At the r²SCAN level, W4Ni3 (space group P6/mmm) shows a density of 16.12 g/cm³, a mean distance to the nearest neighbour of 2.472 Å, a lattice constant a of 4.726 Å, a lattice constant c of 4.854 Å and a mean distance from the W site to its first shell of neighbours of 2.809 Å.
At the r²SCAN level, CoNi2Ag3Al6 (space group Pm) shows a density of 6.623 g/cm³, a mean distance to the nearest neighbour of 2.532 Å, a lattice constant a of 6.911 Å, a lattice constant b of 2.915 Å, a lattice constant c of 8.693 Å and a β of the conventional cell of 108.7 °.
At the GGA-PBEsol level, Cu$_5$Co$_2$Ni$_5$ (space group C2/m) shows a density of 9.376 g/cm³, a mean distance to the nearest neighbour of 2.443 Å, a lattice constant a of 10.47 Å, a lattice constant b of 3.475 Å, a lattice constant c of 7.915 Å and a β of the conventional cell of 116.3 °.
According to r²SCAN, Pt$_3$Rh$_2$CuAl$_6$ (space group Cmmm) has a density of 10.21 g/cm³, a mean distance to the nearest neighbour of 2.619 Å, a lattice constant a of 5.743 Å, a lattice constant b of 17.53 Å, a lattice constant c of 3.283 Å and a mean distance from the Rh site to its 14 nearest neighbours of 2.797 Å.
According to r²SCAN, Sn$_2$CoNi$_9$ (space group P4/mmm) has a density of 9.532 g/cm³, a mean distance to the nearest neighbour of 2.512 Å, a lattice constant a of 3.651 Å, a lattice constant c of 10.78 Å and a mean distance from the Sn site to its 12 nearest neighbours of 2.609 Å.
According to r²SCAN, Li$_8$In (space group I4/mmm) has a density of 1.619 g/cm³, a mean distance to the nearest neighbour of 2.953 Å, a lattice constant a of 9.078 Å, a lattice constant c of 4.239 Å and a mean distance from the In site to its 12 nearest neighbours of 2.967 Å.
According to r²SCAN, MgLa$_2$CoAu (space group P4/mmm) has a density of 7.171 g/cm³, a mean distance to the nearest neighbour of 2.717 Å, a lattice constant a of 5.133 Å, a lattice constant c of 4.903 Å and a mean distance from the Au site to its 12 nearest neighbours of 3.576 Å.
At the r2SCAN+rVV10 level, GePbMg$_2$O$_4$ (space group Pmm2) shows a density of 5.009 g/cm³, a mean distance to the nearest neighbour of 2.019 Å, a lattice constant a of 5.431 Å, a lattice constant b of 5.455 Å, a lattice constant c of 4.391 Å and a mean distance from the Ge site to its 4 nearest neighbours of 2.058 Å.
According to GGA-PBEsol, Hg$_2$Pb$_3$SnS$_6$ (space group P3m1) has a density of 7.871 g/cm³, a mean distance to the nearest neighbour of 2.843 Å, a lattice constant a of 4.064 Å, a lattice constant c of 19.68 Å and a mean distance from the Hg site to its 6 nearest neighbours of 2.782 Å.
At the GGA-PBEsol level, MnCo$_7$ (space group I4/mmm) shows a density of 9.016 g/cm³, a mean distance to the nearest neighbour of 2.398 Å, a lattice constant a of 3.939 Å, a lattice constant c of 11.10 Å and a mean distance from the Co site to its 8 nearest neighbours of 2.409 Å.
According to r²SCAN, ScV2B6 (space group P63/mmc) has a density of 4.651 g/cm³, a mean distance to the nearest neighbour of 1.940 Å, a lattice constant a of 5.232 Å and a lattice constant c of 6.378 Å.
At the HSE06 level, TlInP$_2$S$_6$ (space group P2$_1$) shows a density of 3.510 g/cm³, a mean distance to the nearest neighbour of 2.184 Å, a lattice constant a of 6.572 Å, a lattice constant b of 9.694 Å, a lattice constant c of 8.536 Å and a β of the conventional cell of 93.97 °.
According to GGA-PBEsol, FeRh$_2$Ge (space group Fm-3m) has a density of 10.42 g/cm³, a mean distance to the nearest neighbour of 2.586 Å, a lattice constant a of 5.972 Å and a mean distance from the Rh site to its 8 nearest neighbours of 2.586 Å.
According to HSE06, Cs2InBiI6 (space group R-3) has a density of 4.462 g/cm³, a mean distance to the nearest neighbour of 3.285 Å, a lattice constant a of 9.031 Å, a lattice constant c of 21.36 Å and a mean distance from the Cs site to its 6 nearest neighbours of 4.148 Å.
At the GGA-PBEsol level, UPtIn (space group P-62m) shows a density of 14.49 g/cm³, a mean distance to the nearest neighbour of 2.836 Å, a lattice constant a of 7.259 Å, a lattice constant c of 4.128 Å and a mean distance from the In site to its 4 nearest neighbours of 2.760 Å. As measured, it has a = 7.413 Å (Fe2P type).
At the r²SCAN level, FePt$_3$Ni$_2$ (space group Cmmm) shows a density of 15.69 g/cm³, a mean distance to the nearest neighbour of 2.628 Å, a lattice constant a of 3.856 Å, a lattice constant b of 11.48 Å, a lattice constant c of 3.627 Å and a mean distance from the Pt site to its 12 nearest neighbours of 2.667 Å.
According to GGA-PBEsol, K$_2$LiMnH$_6$ (space group P-3m1) has a density of 1.834 g/cm³, a mean distance to the nearest neighbour of 1.921 Å, a lattice constant a of 5.611 Å, a lattice constant c of 4.854 Å and a mean distance from the K site to its 18 nearest neighbours of 3.127 Å.
At the GGA-PBEsol level, Mn$_2$FeAs (space group F-43m) ((110) biaxial strain, ε = +3%) (remark: doubtful) shows a density of 8.633 g/cm³, a mean distance to the nearest neighbour of 2.416 Å, a shortest distance from Fe to its first shell of neighbours of 2.407 Å, a longest distance from Fe to its first shell of neighbours of 2.531 Å and a strain normal to the (110) plane of -2.548 %.
According to r²SCAN, MoAsF$_6$ (space group R-3) has a density of 4.233 g/cm³, a mean distance to the nearest neighbour of 2.051 Å, a lattice constant a of 5.166 Å, a lattice constant c of 14.51 Å and a mean distance from the As site to its 6 nearest neighbours of 2.050 Å.
At the GGA-PBEsol level, Y$_6$Ir$_4$AgAu (space group I4/mmm) shows a density of 10.85 g/cm³, a mean distance to the nearest neighbour of 2.944 Å, a lattice constant a of 4.807 Å, a lattice constant c of 21.29 Å and a mean distance from the Ir site to its 14 nearest neighbours of 3.152 Å.
At the HSE06+D3 level, C$_8$H$_9$NTe (space group P-1) shows a density of 1.920 g/cm³, a mean distance to the nearest neighbour of 1.161 Å, a lattice constant a of 6.456 Å, a lattice constant b of 8.513 Å, a lattice constant c of 8.409 Å and a mean distance from the Te site to its first shell of neighbours of 2.019 Å.
According to r²SCAN, Ba$_4$Zr$_3$Se$_{10}$ (space group I4/mmm) has a density of 5.229 g/cm³, a mean distance to the nearest neighbour of 2.811 Å, a lattice constant a of 5.244 Å, a lattice constant c of 37.24 Å and a mean distance from the Se site to its first shell of neighbours of 2.637 Å.
At the GGA-PBEsol level, SrCd$_4$O$_5$ (space group C2/m) shows a density of 7.475 g/cm³, a mean distance to the nearest neighbour of 2.327 Å, a lattice constant a of 11.16 Å, a lattice constant b of 3.407 Å, a lattice constant c of 8.258 Å and a β of the conventional cell of 119.1 °.
At the r²SCAN level, Ga$_7$PAs$_6$ (space group R3m) shows a density of 5.135 g/cm³, a mean distance to the nearest neighbour of 2.431 Å, a lattice constant a of 3.985 Å, a lattice constant c of 68.31 Å and a mean distance from the Ga site to its 4 nearest neighbours of 2.440 Å.